Task: estimate the DFT (r2SCAN) result for a nitrogen dangling bond with two Ga neighbours and one Al neighbour plus an added F atom, near the interface of Si3N4 grown on the polar faces of Al0.25Ga0.75N (1.0 Å into the Al0.25Ga0.75N from interface 2, the N face, (000-1), of Al0.25Ga0.75N against Si3N4) (remark: one site in one model; the defect moves or rebonds away from this site; the site was built around H, so may be tight; a lower structure may be missing; the passivant doesn't stay bonded at the defect; its depth differs with its charge; not checked against measurements).
Answer: passivation energy ΔE_pass w.r.t. molecular F2 at EF − E_VBM = Eg/2 in Al0.25Ga0.75N (< 0 if exothermic) -2.86 eV and reaction energy for defect + HF → passivated defect + 1/2 H2 (negative if exothermic), Fermi level at midgap of Al0.25Ga0.75N -0.05 eV